Calculated properties

When RbLiCd2Bi2 (P-3m1) (temperature: 300, doping: 20) is calculated with a constant relaxation time in r2SCAN with spin-orbit coupling, the thermopower at room temperature for electron doping of 10²⁰ cm⁻³ within the constant scattering time approximation is -45 uV/K and the CRTA Seebeck coefficient α at a p-type carrier density of 10²⁰ cm⁻³ and 300 K is 150 uV/K. When HoCuPF (P4/nmm) (temperature: 300, doping: 20) is calculated with a constant relaxation time in r2SCAN with spin-orbit coupling, the thermopower at room temperature for electron doping of 10²⁰ cm⁻³ within the constant scattering time approximation is -47 uV/K and the CRTA Seebeck coefficient α at a p-type carrier density of 10²⁰ cm⁻³ and 300 K is 115 uV/K. We ran a constant relaxation time in LDA with spin-orbit coupling on Li<sub>4</sub>CeSn<sub>2</sub> (R-3m) (temperature: 300, doping: 20) and found that its thermopower at room temperature for electron doping of 10²⁰ cm⁻³ within the constant scattering time approximation is 230 uV/K and its CRTA Seebeck coefficient α at a p-type carrier density of 10²⁰ cm⁻³ and 300 K is 240 uV/K. We ran a constant relaxation time in r2SCAN with spin-orbit coupling on BaCaGe (P4/nmm) (temperature: 300, doping: 20) and found that its thermopower at room temperature for electron doping of 10²⁰ cm⁻³ within the constant scattering time approximation is -48 uV/K and its CRTA Seebeck coefficient α at a p-type carrier density of 10²⁰ cm⁻³ and 300 K is 139 uV/K.